Simulation summary

When TlBiO<sub>2</sub> (space group Pm, No. 6) is calculated with HSE06 with spin-orbit coupling, the HSE06 Rashba fraction of the VBM spin texture is 57 %.

We ran r²SCAN+rVV10 on Sc14Os3Te8 (space group P4/mnc) and found that its maximum local magnetic moment is 0.35 μB, its saturation magnetic polarisation J<sub>s</sub> is 0.00 T, its magnitude of the spin polarization at the Fermi level is 0.00 % and its energetic preference for ferromagnetism over the lowest-lying alternative ordering is -5 meV per magnetic atom.